We ran r2SCAN on MgSnN2 (Pna21) and found that its static dielectric constant is 9.6.
We ran r2SCAN on Li3P7 (P212121) and found that its static dielectric constant is 9.8.